- monoclinic InAl3As2Sb2 in Cm, #8: PBEsol heat of formation -0.20 eV atom⁻¹
- Au2Al in P63/mmc: PET-OMat-S (machine-learned potential) heat of formation -0.27 eV atom⁻¹ [experimental value: Au2Al (γ): formation enthalpy = -104.7 kJ/mol]
- tetragonal TiPtCu2 in P4/mmm, #123: r2SCAN heat of formation -0.32 eV atom⁻¹
- trigonal SrCa2Te3 in P-3m1, #164: PBEsol heat of formation -1.68 eV atom⁻¹
- tetragonal BaCa2Ag in P4/mmm, #123: r2SCAN-L heat of formation -0.11 eV atom⁻¹
- hexagonal Sc3Pb in P6_3/mmc, #194: PET-OMat-S (machine-learned potential) heat of formation -0.29 eV atom⁻¹
- tetragonal ScZr3 in P4/mmm, #123: r2SCAN+SOC heat of formation 0.05 eV atom⁻¹
- Pb3HgSe4 in P4/mmm: PBEsol heat of formation -0.40 eV atom⁻¹
- trigonal Nb2SSe3 in P3m1, #156: rVV10 heat of formation -0.89 eV atom⁻¹
- hexagonal YMnPb in P6_3/mmc, #194: MACE-MPA-0 (machine-learned potential) heat of formation -0.15 eV atom⁻¹
- PbSi3CGe3 in R3m: PET-OMat-S (machine-learned potential) heat of formation 0.30 eV atom⁻¹
- Mn3Co4Ru2Bi3 in Imm2: HSE06 heat of formation 0.02 eV atom⁻¹
- hexagonal Ba2Zn2GeSn in P-6m2, #187: MS2 (remark: doubtful: it includes the strain energy of another functional's geometry) heat of formation -0.51 eV atom⁻¹
- orthorhombic Ca4SiGeO8 in F222, #22: MACE-MPA-0 (machine-learned potential) heat of formation -2.96 eV atom⁻¹
- orthorhombic LaPd in Cmcm, #63: PET-MAD-S 1.6 (machine-learned potential) heat of formation -0.87 eV atom⁻¹ [experimental value: formation enthalpy = -150 kJ/mol (298 K, high temperature calorimetry)]
- triclinic NbS2IBr in P-1, #2: r2SCAN+D3(BJ) heat of formation -1.06 eV atom⁻¹
- orthorhombic KSe in Immm, #71: LDA (remark: doubtful: it includes the strain energy of another functional's geometry) heat of formation -0.89 eV atom⁻¹
- orthorhombic Zn4Si in Cmmm, #65: HSE06 heat of formation 0.15 eV atom⁻¹
- rhombohedral La2RuTe in R-3m, #166: LDA (remark: doubtful: it includes the strain energy of another functional's geometry) heat of formation -0.71 eV atom⁻¹
- Ba2ZnSi in R3m: r2SCAN+SOC heat of formation -0.37 eV atom⁻¹
- hexagonal ScAlGe in P-62m, #189: PBEsol heat of formation -0.59 eV atom⁻¹
- monoclinic MgMn2O3 in C2/m, #12: optPBE-vdW (remark: doubtful: it includes the strain energy of another functional's geometry) heat of formation -1.96 eV atom⁻¹
- monoclinic MgCdSnSeS2 in Cm, #8: AM05 (remark: doubtful: it includes the strain energy of another functional's geometry) heat of formation -0.69 eV atom⁻¹
- cubic InCdF3 in Pm-3m, #221: PET-MAD-S 1.6 (machine-learned potential) heat of formation -2.16 eV atom⁻¹